tetragonal NaTi2CAs in P4mm by PBEsol → formation energy -0.34 eV atom⁻¹
hexagonal LiHgC12 in P6/mmm by GFN1-xTB (tight binding) (remark: doubtful: it relaxed to a cell whose proportions differ from the given one's by over 8%) → computed Eg 0.00 eV
trigonal YCuTe2 in P3m1, ε_biax = -1.2% in the (10-10) plane by PBEsol → atomic volume 26.7 Å³/atom
HgCd2Te3 in P3m1 by LAK → formation energy -0.42 eV atom⁻¹
tetragonal BaPbZr2O6 in I4mm by PBEsol → formation energy -2.96 eV atom⁻¹
tetragonal SrBi2TiO6 in P4/mmm by HSE06 → maximum atom-resolved spin moment 1.810 μB
orthorhombic VNb2TaO8 in Cmm2, ε_biax = -1.5% in the (001) plane by r²SCAN → unit cell dimension a 6.601 Å, b lattice parameter 6.661 Å, lattice parameter c 6.216 Å, mass density 6.631 g cm⁻³, nearest-neighbor distance averaged over all atoms 1.983 Å, shortest center-to-vertex distance in the V coordination polyhedron 1.997 Å
rhombohedral In2Ga2AlP5 in R3m by PBE → unit cell dimension a 4.023 Å, lattice parameter c 49.42 Å, mass density 3.963 g cm⁻³, nearest-neighbor distance averaged over all atoms 2.419 Å, shortest center-to-vertex distance in the Ga coordination polyhedron 2.377 Å, distance from gallium to the furthest atom in its first coordination sphere 2.442 Å
monoclinic PbWS2Se2 in P2/m, ε_[001] = -0.8%, uniaxial by rev-vdW-DF2 → strain energy per atom 0.289 meV per atom, applied uniaxial stress (σ > 0 for tension) -0.583 GPa
cubic Ba2ZrPbO6 in Fm-3m, ε_biax = -2% in the (001) plane by PBEsol (remark: doubtful) → electron band mass 0.36 m_e
Ag3Cu2Cl5 in C2/m by PBE+U → electron band mass 0.39 m_e
anatase (TiO2) by LDA → orientationally averaged effective hole mass (harmonic average) 1.364 m_e [measured: hole mass 0.8 m_e (anatase)]
monoclinic Ga4Al2P5Sb in Cm, ε_biax = +0.8% in the (010) plane by HSE06@PBE → computed Eg 1.18 eV
tetragonal FeCoNi6 in P4/mmm by SevenNet-l3i5 (machine-learned potential) → bulk modulus 202 GPa
tetragonal AlCu in P4/mmm by LDA → bulk modulus 133 GPa
tetragonal FeCoNi in I4mm, ε_biax = -1% in the (100) plane by EAM (force field) → atomic volume 11.1 Å³/atom